Within PBE0-D3(BJ)//ωB97X-D3(BJ), electron-impact dissociative attachment of SiBrI gas forming SiI and Br⁻ (remark: not checked against measurements) is found to have a 0 K thermochemical threshold energy of 0.35 eV.
MoOCl4(ads) → MoOCl3(ads) + Cl(ads) on Mo(110) at a Cl precoverage of 8.0 nm⁻² (1.12 nm² cell) was studied in rev-vdW-DF2 (remark: this method missed its lab check on clean surfaces' barriers; the layer rearranges into a higher form than its reference, and a lower one may exist; only an estimate, as no saddle converged; it binds differently on the clean surface; the clean surface's value is doubtful), where its change in transition-state energy from the clean surface, with both energies relative to the gas equals 4.99 eV.